Computed values

Task: estimate the r²SCAN+rVV10 result for the reaction HfCl4 → HfCl3* + Cl* at a full inhibitor layer of C6H6 (bound by C6H6 → C6H6*; 2.5 per nm²) on bare Ru(0001) (1.57 nm² cell) (remark: the inhibitors move aside, over an unknown barrier).
Answer: Bader charge of the reacting Ru atom at the transition state 0.09 e, Bader charge of the reacting Hf atom at the transition state 2.32 e and Bader charge of the reacting Cl atom at the transition state -0.59 e